First-principles data

CoPtZn<sub>2</sub> (P4/mmm), neutral Zn<sub>Co</sub>, supercell size: 32 atoms by r2SCAN+rVV10 → DOS within ~0.4 eV of E<sub>F</sub> 0.316 states/eV per atom, DOS spin polarization near E<sub>F</sub> -12.31 %, net magnetic moment of the simulation cell (spin only) 10.15 Bohr magnetons, max. atomic spin moment m<sub>s</sub> 1.681 Bohr magnetons
PdSeS (P3m1) by TASK → DOS within ~0.4 eV of E<sub>F</sub> 0.303 states/eV per atom
MgLa<sub>3</sub>In<sub>12</sub> (P4/mmm), Ba<sub>La</sub> (site 1 of 2), 1-in-6 replacement by DFT-PBEsol → DOS within ~0.4 eV of E<sub>F</sub> 0.457 states/eV per atom
Ca<sub>2</sub>AgCu<sub>3</sub>Sn<sub>4</sub> (P-4m2) by DFT-HSE06 → DOS within ~0.4 eV of E<sub>F</sub> 0.326 states/eV per atom
Ti10B5CSi4 (Pm) by DFT-r2SCAN → DOS within ~0.4 eV of E<sub>F</sub> 0.438 states/eV per atom, excess enthalpy over a mechanical mixture of R-3m Ti<sub>5</sub>C<sub>3</sub>Si<sub>2</sub> and R-3m Ti<sub>5</sub>B<sub>3</sub>Si<sub>2</sub> -4.107 meV atom⁻¹
Sc<sub>6</sub>PdSi<sub>2</sub> (P31m), Ge<sub>Si</sub>, 1-in-6 replacement by r2SCAN+SOC (remark: doubtful: the cells may differ in a second way, such as a distortion that only some of them made, so their differences needn't come from the stated change) → DOS within ~0.4 eV of E<sub>F</sub> 1.097 states/eV per atom
Pt<sub>3</sub>Ge<sub>2</sub> (Cmcm), As<sub>Ge</sub> (7-fold site), 1-in-12 replacement by BEEF-vdW → DOS within ~0.4 eV of E<sub>F</sub> 0.391 states/eV per atom
Lu<sub>4</sub>Se<sub>3</sub>S (Pm-3m) by r2SCAN+D4+SOC → DOS within ~0.4 eV of E<sub>F</sub> 0.413 states/eV per atom